First-principles data

With DFT-r2SCAN, we obtain for the (101) surface of LaNbN2 [Pnma] a surface energy σ of 1.44 J/m².

Calculations on the (120) Na3Mo2N5 surface [I41] with DFT-r2SCAN yield a surface energy σ of 1.01 J/m².

With DFT-r2SCAN, we obtain for the (11-21) surface of CdZn3O4 [P3m1] a surface energy σ of 1.10 J/m².

With DFT-r2SCAN, we obtain for the (11-20) Nb5Ge3C surface [P63/mcm] a surface energy σ of 2.10 J/m².

Calculations on the (211) Zr6Ru7Al16 surface [Fm-3m] with DFT-r2SCAN yield a surface energy σ of 2.07 J/m².

Calculations on the (110) alpha-copper pyrovanadate surface with DFT-r2SCAN yield a surface energy σ of 0.49 J/m².

With DFT-r2SCAN, we obtain for the (100) AgIrS2 surface [P21/m] a surface energy σ of 0.72 J/m².

With DFT-r2SCAN, we obtain for the (112) Mg4In2N surface [I41/amd] a surface energy σ of 0.87 J/m².